Simulation summary

At the HSE06 (relaxed in HSE06) level, the nitrogen-on-oxygen substitutional defect in InGaZnO4 (amorphous) (where the host O had bonds of 1.82 Å to Ga, 2.01 Å to Zn and 2.11 Å to In) (remark: a learned potential made the glass; not checked against measurements, and a related check on crystals missed; one site in one model) shows a transition level below conduction band (+1/0) of 0.70 eV, a transition level below conduction band (0/-1) of 1.28 eV, a transition level above valence band (+1/-1) of 1.44 eV, a transition level above valence band (+1/0) of 1.72 eV and a transition level above valence band (0/-1) of 1.15 eV. According to DD-PBE0, O_i in a-In-Ga-Zn-O (In:Ga:Zn = 2:3:1) (at a site where it rests at charge 0 as a peroxide ion, with O bonded to Ga at 2.06 Å, Ga at 2.24 Å, In at 2.28 Å, and O bonded to In at 2.19 Å, In at 2.45 Å) (remark: a learned potential made the glass; not checked against measurements, and a related check on crystals missed; a single hole may be bound too weakly; one site in one model) has a transition level below conduction band (0/-1) of 0.76 eV, a transition level below conduction band (-1/-2) of 1.45 eV, a transition level above valence band (0/-1) of 2.92 eV and a transition level above valence band (-1/-2) of 2.24 eV. At the HISS level, an interstitial O2 molecule in amorphous In-Ga-Zn oxide (In:Ga:Zn = 3:2:1) (at a site beside a void where it rests at charge 0 as a triplet O2 molecule, with O bonded to no metal, and O bonded to no metal) (remark: a learned potential made the glass; not checked against measurements, and a related check on crystals missed; one site in one model) shows a transition level below conduction band (0/-2) of 0.66 eV, a transition level below conduction band (0/-1) of 1.03 eV and a transition level below conduction band (-1/-2) of 0.28 eV.